Simulation summary

At the HSE06 level, Mg on B's site next to a vacancy of B in BN (space group F-43m) (charge -1, spin 1/2, about C1 symmetry, nucleus: B with 4 N at 1.50 to 1.58 Å, 1.53 Å from the atom with the most spin) (remark: the ground state is unsure; in a test radical the isotropic part was over 25% off the all-electron value) shows an isotropic ¹¹B hyperfine coupling constant of -16.7 MHz and an axial part b of the boron-11 hyperfine tensor (where A∥ = a + 2b) of 2.51 MHz.